Simulation summary

monoclinic ZrO2, tantalum–gallium defect pair (Ta_Zr–Ga_Zr), charge -1, spin 1/2, about C1 symmetry, nucleus: Zr with 7 O at 2.06 to 2.33 Å, 3.27 Å from the atom with the most spin | PBEsol on HSE06 geometries (remark: hardly checked against measurements for such a metal; the isotropic part is numerically unsure by about 3 MHz; the isotropic part lacks core polarization) | ⁹¹Zr isotropic hyperfine coupling constant 14.0 MHz